Computed values

- amorphous SiO2 surface bearing 4.1 OH groups per nm², reaction O-H* + MoOCl4 → O-MoOCl3* + HCl at a full inhibitor layer of (dimethylamino)trimethylsilane (bound by SiMe3(NMe2) + H* → SiC3H9* + C2H7N; 2.8 per nm²), supercell area 1.45 nm², p_gas = 10 Pa: transition-state theory on optB88-vdW//r2SCAN+rVV10 (remark: not checked against measurements; one patch of a glass that a learned potential made; the slab has a lower form; with estimated vibrations) Arrhenius activation energy of the reaction from the adsorbed state at 400 °C 2.16 eV, log10(k/s⁻¹) from the adsorbed state at 400 °C -4.5, log10 of the rate constant of the reverse reaction in s⁻¹ at 400 °C 3.0, decadic logarithm of the reaction probability per incident molecule at 400 °C -17.1
- amorphous Si3N4 surface with 4.3 NH2 nm⁻² and 4.3 NH nm⁻², reaction N-H* + Ru(tmm)(CO)3 → N-Ru(CO)3(tmm·H)* (Ru(tmm)(CO)3 = tricarbonyl(trimethylenemethane)ruthenium) at a full inhibitor layer of benzotriazole (bound by benzotriazole + NH2* → C6H4N3* + NH3; 3.4 per nm²), supercell area 1.16 nm², p_gas = 10 Pa: transition-state theory on HSE06-D3(BJ)//r2SCAN+rVV10 (remark: not checked against measurements; a higher saddle may lie on the way; from a constrained structure, not a true saddle; its edge-sharing tetrahedra may be unusually reactive; one patch of a glass that a learned potential made; the slab has a lower form; the true top may be higher; with estimated vibrations) Arrhenius activation energy of the reaction from the adsorbed state at 250 °C 3.15 eV, log10(k/s⁻¹) from the adsorbed state at 250 °C -17.1, log10 of the rate constant of the reverse reaction in s⁻¹ at 250 °C 6.9, log10(forward TOF / s⁻¹) at 250 °C, without the back reaction -25.6
- TiN(111) surface with a full O monolayer at bulk-continuation N sites, one in three O present as O-H, reaction O-H* + MoO2Cl2 → O-MoO2Cl* + HCl, supercell area 0.93 nm², p_gas = 10 Pa: transition-state theory on optB88-vdW//r2SCAN+rVV10 (remark: r2SCAN+rVV10 missed its lab check on sticking probabilities; crowded by its periodic images; the adsorbed molecule is an ion; the path was followed in a higher electronic state) Arrhenius activation energy of the reaction from the adsorbed state at 250 °C 0.76 eV, log10(k/s⁻¹) from the adsorbed state at 250 °C 5.4
- bare W(110) slab, reaction Hf(OtBu)4 → C16H35HfO4* + H* (by C-H scission; Hf(OtBu)4 = tetrakis(tert-butoxo)hafnium) at a full inhibitor layer of (dimethylamino)trimethylsilane (bound by SiMe3(NMe2) → SiC5H14N* + ½ H2; 2.0 per nm²), supercell area 1.48 nm², p_gas = 10 Pa: transition-state theory on r2SCAN+rVV10 (remark: not checked against measurements; with estimated vibrations) Arrhenius activation energy of the reaction from the adsorbed state at 250 °C 1.47 eV, log₁₀ of the Arrhenius prefactor for the surface reaction starting from the adsorbed state, in s⁻¹, at 250 °C 9.7, log10(k/s⁻¹) from the adsorbed state at 250 °C -4.4, log10 of the rate constant of the reverse reaction in s⁻¹ at 250 °C 1.5, decadic logarithm of the reaction probability per incident molecule at 250 °C -18.8
- amorphous Al2O3 surface bearing 7.2 OH groups per nm², reaction O-H* + SiMe2(C2H4CF3)(NMe2) → O-SiMe2(C2H4CF3)* + HNMe2 (SiMe2(C2H4CF3)(NMe2) = (dimethylamino)dimethyl(3,3,3-trifluoropropyl)silane), supercell area 1.11 nm², p_gas = 10 Pa: transition-state theory on rev-vdW-DF2//r2SCAN+rVV10 (remark: this method missed its lab check on sticking probabilities; a higher saddle may lie on the way; one patch of a glass that a learned potential made; the saddle covers only part of the step; the slab has a lower form) Arrhenius activation energy of the reaction from the adsorbed state at 250 °C 0.77 eV, log10(k/s⁻¹) from the adsorbed state at 250 °C 4.0, log10 of the rate constant of the reverse reaction in s⁻¹ at 250 °C 12.6, decadic logarithm of the reaction probability per incident molecule at 250 °C -6.7